DFT results

ordered Sn$_{0.5}$Ge$_{0.5}$O [P4/nmm, #129], -3% (001) biaxial strain | rev-vdW-DF2 | strain energy 19.71 meV/atom | direction-averaged in-plane stress σ$_{ip}$ (positive for tension) -6.674 GPa
ordered Cd$_{0.5}$Zn$_{0.5}$Cl$_{2}$ [C2/m, #12], +2.4% (100) biaxial strain | PET-MAD-S 1.6+D3(BJ) (machine-learned potential) | strain energy 7.124 meV/atom | direction-averaged in-plane stress σ$_{ip}$ (positive for tension) 2.015 GPa
ordered ZrGe$_{0.5}$Si$_{0.5}$S [P$\bar{4}$m2, #115], +0.8% (001) biaxial strain | PET-OMat-S (machine-learned potential) | strain energy 1.772 meV/atom | direction-averaged in-plane stress σ$_{ip}$ (positive for tension) 2.014 GPa
WTaTiSi$_{6}$ [P2, #3], -3% [001] uniaxial strain | PET-OMat-S (machine-learned potential) | strain energy 14.16 meV/atom | σ (uniaxial, tension positive) -11.04 GPa
GeSi$_{2}$N$_{4}$ [Pm, #6], +1.5% (001) biaxial strain | MACE-MPA-0 (machine-learned potential) | strain energy 6.068 meV/atom | direction-averaged in-plane stress σ$_{ip}$ (positive for tension) 5.622 GPa
Na$_{2}$H$_{3}$CO$_{4}$F [P2$_{1}$/m, #11], -1% (010) biaxial strain | DFT-r2SCAN | strain energy 0.953 meV/atom | direction-averaged in-plane stress σ$_{ip}$ (positive for tension) -1.244 GPa
ordered Ge$_{1.5}$Si$_{1.5}$N$_{4}$ [R3, #146], +2.25% (0001) biaxial strain | DFT (LDA) | strain energy 16.56 meV/atom | direction-averaged in-plane stress σ$_{ip}$ (positive for tension) 11.40 GPa
Ir$_{3}$RhO$_{8}$ [Cmmm, #65], biaxially strained by +2% in the (001) plane, cell otherwise fixed | DFT (LDA) (remark: doubtful) | strain energy 14.60 meV/atom
CrFeCo4Ge2 [R-3m], -2% biaxial strain in the (0001) plane | DFT-PBEsol (remark: doubtful) | strain energy 13.57 meV/atom
pyrite-type RuS$_{2}$ [Pa$\bar{3}$, #205], -4.5% [111] uniaxial strain | PET-OMAD-S (machine-learned potential) | strain energy 22.68 meV/atom | σ (uniaxial, tension positive) -11.06 GPa
calcite-type GaBO$_{3}$, -1.5% [1$\bar{1}$00] uniaxial strain | DFT-PBEsol | strain energy 2.241 meV/atom | σ (uniaxial, tension positive) -5.319 GPa
InGaSe2 [P63mc], -1% biaxial strain in the (0001) plane | PET-OMat-S+D3(BJ) (machine-learned potential) | strain energy 1.562 meV/atom | direction-averaged in-plane stress σ$_{ip}$ (positive for tension) -0.952 GPa
HfTi$_{4}$CN$_{4}$ [R3m, #160], +2% [11$\bar{2}$0] uniaxial strain | PET-MAD-S 1.6 (machine-learned potential) | strain energy 4.538 meV/atom | σ (uniaxial, tension positive) 7.190 GPa
Ga$_{2}$SiTe [P3m1, #156], +1% (0001) biaxial strain | PBE+D3(BJ) | strain energy 2.076 meV/atom | direction-averaged in-plane stress σ$_{ip}$ (positive for tension) 1.329 GPa
Cu2O [Pn-3m], +1.5% uniaxial strain along [001] | LDA+U | strain energy 0.085 meV/atom | σ (uniaxial, tension positive) 0.147 GPa
ordered Cd$_{0.2}$Hg$_{0.8}$S [R3m, #160], -0.8% (0001) biaxial strain | DFT-PBEsol | strain energy 0.973 meV/atom | direction-averaged in-plane stress σ$_{ip}$ (positive for tension) -0.769 GPa